a freestanding (001)-oriented ZrO2 thin film 6 cation layers thick, cut from the ferroelectric orthorhombic Pca2_1 phase (P along [001], double-sided H2O adsorption (4 per face) with 1 H⁺ removed at P+ and re-adsorbed at P−, all per 27 Å² cell) was studied in HSE06 on r2SCAN+rVV10 geometries (remark: this method missed its lab check; some molecules are loosely bound and turn easily; sensitive to the arrangement of H; the k-mesh can miss a band edge), where its ionization energy from the bulk VBM at the positive polar surface equals 7.36 eV and its ionization energy from the bulk VBM at the negative polar surface equals 7.48 eV. a freestanding (111)-oriented Hf0.5Zr0.5O2 thin film 2 cation layers thick, cut from the ferroelectric orthorhombic Pca2_1 phase (c-axis polarization, plane-by-plane Hf/Zr alternation, 1 extra F⁻ on the + surface and as many F in place of O on the − surface per 45 Å² cell) was studied in one-shot HSE06 on r2SCAN+rVV10 orbitals and geometries (remark: this method missed its lab check; the k-mesh can miss a band edge), where its ionization energy from the bulk VBM at the positive polar surface equals 8.55 eV and its ionization energy from the bulk VBM at the negative polar surface equals 8.01 eV. an unsupported (211) nanosheet comprising 5 cationic layers of antipolar Pbca-HfO2 (orientation given in the axes of a 10.0 × 5.2 × 5.0 Å cell, both faces clean) was studied in r2SCAN+rVV10 (remark: the same calculation in HSE06 missed its lab check; the k-mesh can miss a band edge), where its IP (bulk VBM, average of both sides) equals 7.60 eV.